Computed values

Within transition-state theory on HSE06-D3(BJ)//r2SCAN+rVV10 with a CCSD(T) cluster correction, the etch step (*Si)SiCl3 → *SiCl + SiCl2(g) (SiCl2 leaving; once the site has reacted with 2 HCl) on Si(111) terminated with one H per outermost Si atom (simulation cell with a 1.15 nm² cross-section parallel to the surface) (remark: r2SCAN+rVV10 missed its lab check on barriers) is found to have a log10 of the rate constant of crossing the barrier in s⁻¹ (25 °C) of -21.8, a log10 of the rate constant of crossing the barrier in s⁻¹ (250 °C) of -6.7 and a log10 of the rate constant of crossing the barrier in s⁻¹ (600 °C) of 1.3.
The reaction O-Hf(C5H5)(OH)2* + H2O → O-Hf(OH)3* + CpH (co-reactant's ligand exchange; following O-H* + HfCp(NMe2)3 → O-Hf(C5H5)(NMe2)2* + HNMe2 and then O-Hf(C5H5)(NMe2)2* + H2O → O-Hf(C5H5)(NMe2)(OH)* + HNMe2 and then O-Hf(C5H5)(NMe2)(OH)* + H2O → O-Hf(C5H5)(OH)2* + HNMe2; the grafted Hf is bonded to one O of the surface) on α-cristobalite SiO2(101) with 4.9 single silanols per nm² (1.63 nm² cell) was studied in transition-state theory on RPBE//r2SCAN+rVV10 (remark: r2SCAN+rVV10 missed its lab check on barriers; a higher saddle may lie on the way), where its log10 of the rate constant of crossing the barrier in s⁻¹ (from the adsorbed state, 300 °C) equals 2.7 and its log10 of the rate constant of crossing the barrier in s⁻¹ (from the adsorbed state, 400 °C) equals 4.2.
The reaction Ge2H6(g) → GeH3* + GeH3* (dissociative adsorption; the two halves go to facing atoms of two dimer rows) at whichever two nearby dimer atoms give the lowest path (bare Ge and bare Ge) on clean Si(001)-2×1, with its top two layers of Ge (2.36 nm² cell) was studied in transition-state theory on rev-vdW-DF2//r2SCAN+rVV10 (remark: r2SCAN+rVV10 missed its lab check on barriers), where its log10 of the rate constant of crossing the barrier in s⁻¹ (from the adsorbed state, 800 °C) equals 8.9 and its log10 of the rate constant of crossing the barrier in s⁻¹ (from the adsorbed state, 1000 °C) equals 9.4.